First-principles data

* antifluorite Mg2Ge (space group Fm-3m), +2% biaxial strain in the (111) plane, other dimensions held: GGA-PBEsol (remark: doubtful: the gap is so narrow that the bands may be crossed or inverted) computed direct band gap 0.755 eV [expt.: unstrained Mg2Ge (Fm-3m): smallest direct gap = 1.64 eV]
* tetragonal CTe2 (space group P4_2/mnm, tetragonal), at a pressure of 1 GPa: B3PW91 computed direct band gap 2.537 eV
* monoclinic S (space group P2_1/c, monoclinic), (010)-plane biaxial strain: +1%: revM06 computed direct band gap 5.074 eV
* trigonal TiIn2F6 (space group P-3m1, trigonal), uniaxially strained by +1.6% along [1-100]: GGA-PBEsol computed direct band gap 2.589 eV
* 21H-SiC (space group P3m1, trigonal), +3% (0001) biaxial strain, out-of-plane dimension fixed: HSE computed direct band gap 3.644 eV [expt.: unstrained SiC (cubic, F-43m): smallest direct gap = 6.0 eV (300 K)]
* orthorhombic ordered Mg0.25Hg0.5Zn0.25Te (space group Pmm2, orthorhombic), -3% strain along [001], no Poisson relaxation: GGA-PBEsol computed direct band gap 0.434 eV
* cubic SnTl2F6 (space group Fm-3m, cubic): WC computed direct band gap 4.333 eV
* C30H36Br2N2S4 (space group P-1): HSE06+D3 computed direct band gap 1.387 eV, reciprocal of the direction-averaged inverse hole effective mass 4.457 m0